A C atom (in a molecule with no bond to the surface; bonded to 3 H and C) of intact adsorbed EtOH on a-Si$_{3}$N$_{4}$ with 4.3 NH$_{2}$/nm² and 4.3 NH/nm² (at a coverage of 0.86/nm²) was studied in HSE06 ΔSCF on r2SCAN+rVV10 geometries (remark: not checked against measurements; one small patch, and a learned potential made the glass; the surface is metastable, as it has a lower form), where its C 1s binding energy shift referenced to gas-phase ethanol (C bonded to 3 H and C) equals -1.42 eV.